Simulation summary

Compound & Case & Method & Remark & Result \\
\hline
a-InGaZnO$_{4}$ model prepared by cooling at 3 K/ps & O atom (bonded to 2 In and 1 Zn at 1.99 to 2.05 Å), defect-free, quenched sample 2 & LAK on r2SCAN geometries & such values missed their lab check; a learned potential made the glass & quadrupole coupling C_Q of ¹⁷O 3.80 MHz \\
amorphous In-Ga-Zn oxide (In:Ga:Zn = 2:1:1) & O atom (bonded to 2 In and 2 Zn; 3.76 Å from the defect) at interstitial H (charge -1; as a hydroxyl; nearest metals Ga at 2.4 Å, In at 2.7 Å, In at 2.9 Å, Zn at 2.9 Å and In at 3.1 Å) & r²SCAN & such values missed their lab check; a learned potential made the glass; the structure isn't a minimum in HSE06; it may ionize in a larger cell; metals trap two of the electrons, and in HSE06 such forms are almost never as stable as charge +1; includes a lasting rearrangement of the glass & quadrupole coupling C_Q of ¹⁷O 1.87 MHz; field-gradient asymmetry η 0.80 \\
amorphous 1:3:2 indium-gallium-zinc oxide & O atom (bonded to 1 In and 2 Ga at 1.81 to 2.09 Å), defect-free, quenched sample 4 & HSE06 on r2SCAN geometries & such values missed their lab check; a learned potential made the glass & quadrupole coupling C_Q of ¹⁷O 6.11 MHz \\
indium gallium oxide (amorphous, 1 In per 1 Ga) & O atom (bonded to 1 In and 2 Ga at 1.83 to 2.22 Å), defect-free, quenched sample 3 & HSE06 on r2SCAN geometries & such values missed their lab check; a learned potential made the glass & quadrupole coupling C_Q of ¹⁷O 5.93 MHz \\
amorphous 1:1:4 indium-gallium-zinc oxide & O atom (bonded to 1 In and 3 Zn; 3.26 Å from the defect) at an O vacancy (charge 0; the missing O was bonded to 1 In, 1 Ga and 1 Zn; nearest metals Ga at 1.4 Å, Zn at 1.5 Å, In at 2.8 Å, Ga at 3.3 Å and Zn at 3.5 Å) & LAK on r2SCAN geometries & such values missed their lab check; a learned potential made the glass & quadrupole coupling C_Q of ¹⁷O -2.58 MHz \\
amorphous 3:1:2 indium-gallium-zinc oxide & O atom (bonded to 2 In and 1 Ga; 1.83 Å from the defect) at interstitial H (charge +1; as a hydroxyl; nearest metals Zn at 2.4 Å, In at 2.7 Å, In at 2.7 Å, In at 2.7 Å and Ga at 3.4 Å) & r²SCAN & such values missed their lab check; a learned potential made the glass & quadrupole coupling C_Q of ¹⁷O -4.29 MHz; field-gradient asymmetry η 0.84 \\
amorphous 2:2:1 indium-gallium-zinc oxide & O atom (bonded to 4 In at 2.09 to 2.22 Å), defect-free, quenched sample 8 & r²SCAN & such values missed their lab check; a learned potential made the glass & quadrupole coupling C_Q of ¹⁷O 1.31 MHz; field-gradient asymmetry η 0.63 \\
amorphous 5:1:3 indium-gallium-zinc oxide & O atom (of a hydroxyl; neighbours In at 2.20 Å (which has 6 O), In at 2.29 Å (5 O); H at 0.982 Å; 0.98 Å from the defect) at interstitial H (charge -1; as a hydroxyl; nearest metals In at 2.5 Å, In at 2.6 Å, In at 2.6 Å, In at 2.7 Å and Zn at 3.4 Å) & LAK on r2SCAN geometries & such values missed their lab check; a learned potential made the glass; it may ionize in a larger cell; metals trap two of the electrons, and in HSE06 such forms are almost never as stable as charge +1; includes a lasting rearrangement of the glass; the sign means little, as η is near 1 & quadrupole coupling C_Q of ¹⁷O 5.82 MHz; field-gradient asymmetry η 0.97 \\
amorphous 2:1:2 indium-gallium-zinc oxide & O atom (bonded to 2 In and 1 Zn; 3.57 Å from the defect) at an O vacancy holding one H (charge +1; as H on metal; the missing O was bonded to 3 In and 1 Zn; nearest metals Zn at 1.8 Å, In at 2.2 Å, In at 2.4 Å, In at 2.6 Å and In at 3.2 Å) & LAK on r2SCAN geometries & such values missed their lab check; a learned potential made the glass & quadrupole coupling C_Q of ¹⁷O 5.03 MHz \\
indium gallium oxide (amorphous, 3 In per 1 Ga) & O atom (bonded to 4 In; to 3 In without the defect; 2.70 Å from the defect) at an O vacancy holding one H (charge +1; as H on metal; the missing O was bonded to 3 In; nearest metals In at 2.0 Å, In at 2.1 Å, In at 2.2 Å, In at 3.7 Å and In at 3.7 Å) & HSE06 on r2SCAN geometries & such values missed their lab check; a learned potential made the glass & quadrupole coupling C_Q of ¹⁷O 1.82 MHz \\
indium zinc oxide (amorphous, 1 In per 1 Zn) & O atom (bonded to 3 In and 1 Zn at 1.90 to 2.32 Å), defect-free, quenched sample 4 & LAK on r2SCAN geometries & such values missed their lab check; a learned potential made the glass & quadrupole coupling C_Q of ¹⁷O -2.58 MHz \\
amorphous 4:1:1 indium-gallium-zinc oxide & O atom (bonded to 3 In and 1 Zn; 3.00 Å from the defect) at an O vacancy (charge +2; the missing O was bonded to 3 In and 1 Ga; nearest metals Ga at 2.1 Å, In at 2.5 Å, In at 2.5 Å, In at 2.6 Å and Zn at 2.8 Å) & r²SCAN & such values missed their lab check; a learned potential made the glass & quadrupole coupling C_Q of ¹⁷O 2.92 MHz; field-gradient asymmetry η 0.20 \\
amorphous 1:4:1 indium-gallium-zinc oxide & O atom (bonded to 3 Ga at 1.85 to 1.94 Å), defect-free, quenched sample 1 & LAK on r2SCAN geometries & such values missed their lab check; a learned potential made the glass & quadrupole coupling C_Q of ¹⁷O 4.74 MHz \\
amorphous 3:1:1 indium-gallium-zinc oxide & O atom (bonded to 1 In, 1 Ga and 2 Zn at 1.93 to 2.20 Å), defect-free, quenched sample 2 & r2SCAN with semicore states & such values missed their lab check; a learned potential made the glass & quadrupole coupling C_Q of ¹⁷O -1.20 MHz \\
gallium zinc oxide (amorphous, 1 Ga per 5 Zn) & O atom (bonded to 4 Zn; 3.90 Å from the defect) at an O vacancy (charge +2; the missing O was bonded to 4 Zn; nearest metals Zn at 2.1 Å, Zn at 2.3 Å, Zn at 2.3 Å, Zn at 2.4 Å and Zn at 2.9 Å) & HSE06 on r2SCAN geometries & such values missed their lab check; a learned potential made the glass & quadrupole coupling C_Q of ¹⁷O -1.91 MHz \\
amorphous In$_{2}$O$_{3}$ & O atom (bonded to 4 In; 3.11 Å from the defect) at an O vacancy (charge 0; the missing O was bonded to 3 In; nearest metals In at 1.9 Å, In at 2.4 Å, In at 3.1 Å, In at 3.7 Å and In at 3.8 Å) & LAK on r2SCAN geometries & such values missed their lab check; a learned potential made the glass; the structure isn't a minimum in HSE06; it may ionize in a larger cell; includes a lasting rearrangement of the glass & quadrupole coupling C_Q of ¹⁷O 1.93 MHz \\